DFT results

Formula & Symmetry & System & Functional & Result & observed \\
\hline
WMoGe2Si2 & P4/mmm & - & DFT-r2SCAN & electronic DOS in a window of about ±0.2 eV centered on the Fermi energy 0.101 states/eV per atom & - \\
ordered Hf$_{0.5}$Zr$_{0.5}$MoSi & Pmc2$_1$, #26 & (001)-plane biaxial strain: +0.8% & DFT-r2SCAN & lattice parameter along the a axis 3.533 angstrom; lattice parameter b 8.262 angstrom; lattice parameter c 6.910 angstrom; density 8.526 g/cm³; ⟨d$_{NN}$⟩ 2.597 angstrom; minimum first-shell coordination distance d$_{min}$ of Mo 2.524 angstrom & - \\
Al$_4$CuNi & P4/mmm, #123 & - & DFT-PBE & density 4.021 g/cm³; ⟨d$_{NN}$⟩ 2.477 angstrom; lattice parameter along the a axis 4.137 angstrom; lattice parameter c 5.554 angstrom; Ni-site bond length averaged over the 8 nearest neighbours 2.470 angstrom & - \\
Bi$_2$Mg & P6/mmm, #191 & - & PBE+D3 & volume 30 Å3/atom & - \\
SrAg4SbBi & R3m & - & SevenNet-0 (machine-learned potential) & modulus of rigidity (Hill average) 6.86 GPa; E$_{VRH}$ 19.61 GPa; elastic constant C$_{11}$ 76.74 GPa; elastic constant C$_{12}$ 46.95 GPa; elastic constant C$_{13}$ 31.86 GPa; elastic constant C$_{33}$ 54.51 GPa & - \\
AgRbO & P4/nmm, #129 & - & DFT-PBEsol & theoretical E$_g$ 0.5 eV & - \\
YSc$_6$N$_7$ & Immm, #71 & - & SevenNet-0+D3(BJ) (machine-learned potential) & min. optical phonon freq. at Γ (imag. as negative) 122.3 cm⁻¹ & - \\
zinc telluride (ZnTe) & R3m, #160 & - & DFT-PBEsol & effective mass of electrons 0.09 m_0 & ZnTe (F-43m): electron mass 0.12 m_e (average weighted mass) \\